DFT results

| crystal | space group | case | method | remark | result |
|---|---|---|---|---|---|
| Bi<sub>2</sub>WO<sub>6</sub> (bismuth tungstate) | #136 | neutral hydrogen interstitial (H<sub>i</sub>), 36-atom simulation cell | AM05 | - | calculated widest gap near the Fermi level 1.073 eV; calculated gap between filled and empty levels 1.073 eV |
| stannite copper zinc silicon selenide | - | gallium at the zinc position (Ga<sub>Zn</sub>), 1 in every 4 substituted | HSE06 | doubtful: it includes the strain energy of another functional's geometry | substitution energy 1.37 eV |
| TlAgSnFCl5 | Imm2 | - | r2SCAN | - | volume 28.5 Å³/atom |
| FeO<sub>3</sub>Pb | #148 | two-dimensional crystal, 2-layer-thick film | r²SCAN+rVV10 | - | ionization energy 4.05 eV |
| C<sub>4</sub>Nb<sub>3</sub>Ta<sub>5</sub> | #8 | - | MS-PBEl | - | density of states within about 0.4 eV of the Fermi level 0.316 states/eV per atom |
| Br<sub>6</sub>Cs<sub>2</sub>NaTi | #225 | - | HSE06 | - | net magnetic moment 0.10 μB/atom |
| InAlSb2 | Pm | neutral Al vacancy (site 1 of 3), 48-atom cell, from the pure elements | PBEsol | doubtful | formation energy 2.17 eV |
| CsI<sub>5</sub>Tl<sub>4</sub>(001) | #71 | film 12.5 angstroms in thickness | GAM | - | electron affinity 2.62 eV |